We ran rev-vdW-DF2 on a (110) slab of RuPdGa2 (roughly 9 Å in thickness, outermost Ga sites occupied by In) and found that its density of electronic states g(E) within roughly 0.2 eV on either side of the Fermi level is 0.549 states/eV per atom.
When Ru_{Zn} in Zn2SiO4 phase II (site fraction 1/16) is calculated with r2SCAN (remark: doubtful), the computed largest Eg near the Fermi energy is 1.754 eV. Measurements on undoped Zn2SiO4 (willemite, R-3) find a band gap of 5.4 eV.